Calculated properties

[DFT (r2SCAN)] Mg3Ga2S6 (R3): frequency of the strongest IR mode = 329 cm⁻¹, intensity of the strongest infrared line = 1002 km/mol, total infrared intensity = 4005 km/mol, highest polar LO phonon frequency = 441 cm⁻¹
[DFT (r2SCAN)] tetragonal Rb2HgF4 (I4/mmm): frequency of the strongest IR mode = 379 cm⁻¹, intensity of the strongest infrared line = 404 km/mol, total infrared intensity = 1225 km/mol, highest polar LO phonon frequency = 424 cm⁻¹